Calculations on Ge1 O8 Si1 Sr4 [F222] with hybrid DFT (HSE06) yield a mean nearest-neighbour (NN) distance of silicon for a coordination number of 4 of 1.649 Å.
With DFT (r2SCAN), we obtain for C7 Ge3 Hf1 Si3 [Cm] a mean nearest-neighbour (NN) distance of silicon for a coordination number of 4 of 1.902 Å and a mean nearest-neighbour (NN) distance of germanium for a coordination number of 4 of 1.990 Å.
With DFT (r2SCAN), we obtain for Cu4Ni2SiGeO10 [Cm] a mean nearest-neighbour (NN) distance of silicon for a coordination number of 4 of 1.643 Å and a mean nearest-neighbour (NN) distance of germanium for a coordination number of 4 of 1.759 Å.
Calculations on Ba2SiO4 [P21/m] with hybrid DFT (HSE06) yield a mean nearest-neighbour (NN) distance of silicon for a coordination number of 4 of 1.636 Å.
Calculations on Hf2Ti2Ni4SiGe3 [Cm] with hybrid DFT (HSE06) yield a mean nearest-neighbour (NN) distance of silicon for a coordination number of 4 of 2.459 Å and a mean nearest-neighbour (NN) distance of germanium for a coordination number of 4 of 2.465 Å.
Calculations on Ag2SnSi3As6 [P1] with DFT-PBEsol yield a mean nearest-neighbour (NN) distance of silicon for a coordination number of 4 of 2.398 Å.
Calculations on Ge1 Mg2 O6 Si1 [Cm] with DFT-PBEsol yield a mean nearest-neighbour (NN) distance of silicon for a coordination number of 4 of 1.670 Å and a mean nearest-neighbour (NN) distance of germanium for a coordination number of 4 of 1.876 Å.
Calculations on Cu4 Ge1 Se6 Si1 Te2 Zn2 [Pm] with DFT (r2SCAN) yield a mean nearest-neighbour (NN) distance of silicon for a coordination number of 4 of 2.379 Å and a mean nearest-neighbour (NN) distance of germanium for a coordination number of 4 of 2.464 Å.